We ran r2SCAN meta-GGA on H interstitial defect in amorphous InGaZnO4, cooling rate = 3 K/ps (independent structural model 4 with 168 atoms) (remark: a learned potential made the glass; not checked against measurements; the RPA puts such levels lower in energy) and found that its +1/-1 charge-state transition level measured downward from the CBM (each charge at its preferred site, non-hydride configurations excluded at -1) is -1.10 eV.